First-principles data

r2SCAN+rVV10 gives the band of the bend of OH bonded to Si (the 2nd highest in wavenumber of 3 such; one mode per cell) at the reacting site after the step O-H* + O-MoOCl3* → (O)2MoOCl2* + HCl (earlier: MoOCl4 binds at O-H and loses Cl as HCl) on amorphous SiO2 with 4.1 OH per nm² (1.5 nm² cell) (remark: one small patch, and a learned potential made the glass; the product may have lower forms) a fraction of the band's vibrational character from the assigned motion of 68 %.